## NpLuON (Pmma)
DFT (r2SCAN) results
5d orbital population per Lu atom (occupied states): 1.4
occupied Lu 5d band center relative to the Fermi level: -3.90 eV
4f orbital population per Lu atom (occupied states): 14
occupied Lu 4f band center relative to the Fermi level: -4.74 eV
6d orbital population per Np atom (occupied states): 1.7
occupied Np 6d band center relative to the Fermi level: -3.30 eV

## U$_2$PaS$_6$ (Immm)
DFT (r2SCAN) results
3p orbital population per S atom (occupied states): 4.4
occupied S 3p band center relative to the Fermi level: -3.58 eV

## BiGeTeO6 (P-31c)
DFT (r2SCAN) results
6s orbital population per Bi atom (occupied states): 1.9
occupied Bi 6s band centre relative to the VBM: -10.17 eV
6p orbital population per Bi atom (occupied states): 1.2
occupied Bi 6p band centre relative to the VBM: -5.85 eV
4s orbital population per Ge atom (occupied states): 0.6
occupied Ge 4s band centre relative to the VBM: -9.73 eV

## BaSm2FeS5 (I4/mcm)
DFT (r2SCAN) results
5p orbital population per Ba atom (occupied states): 6.0
occupied Ba 5p band centre relative to the VBM: -13.29 eV
5d orbital population per Sm atom (occupied states): 1.9
3d orbital population per Fe atom (occupied states): 6.4
occupied Fe 3d band centre relative to the VBM: -3.46 eV
3p orbital population per S atom (occupied states): 4.9

## Sr$_8$N$_4$F$_3$ (C2/m)
DFT (r2SCAN) results
2p orbital population per N atom (occupied states): 4.8
occupied N 2p band centre relative to the VBM: -1.16 eV
2p orbital population per F atom (occupied states): 5.8
occupied F 2p band centre relative to the VBM: -7.37 eV

## Ga$_2$CuSr$_8$ (C2/m)
DFT (r2SCAN) results
3d orbital population per Cu atom (occupied states): 9.9
occupied Cu 3d band center relative to the Fermi level: -2.45 eV
4s orbital population per Ga atom (occupied states): 1.7
occupied Ga 4s band center relative to the Fermi level: -5.52 eV
4p orbital population per Ga atom (occupied states): 3.7
occupied Ga 4p band center relative to the Fermi level: -0.85 eV

## O$_2$RhF$_5$ (C2/m)
r2SCAN+rVV10 results
4d orbital population per Rh atom (occupied states): 6.5
occupied Rh 4d band center relative to the Fermi level: -4.23 eV
2p orbital population per O atom (occupied states): 3.5
occupied O 2p band center relative to the Fermi level: -5.79 eV
2p orbital population per F atom (occupied states): 5.5
occupied F 2p band center relative to the Fermi level: -3.53 eV

## MnBi$_2$TeO$_8$ (C2/m)
r2SCAN+U results
6s orbital population per Bi atom (occupied states): 1.6
occupied Bi 6s band center relative to the Fermi level: -8.46 eV
6p orbital population per Bi atom (occupied states): 1.2
occupied Bi 6p band center relative to the Fermi level: -4.95 eV
3d orbital population per Mn atom (occupied states): 4.9
occupied Mn 3d band center relative to the Fermi level: -4.07 eV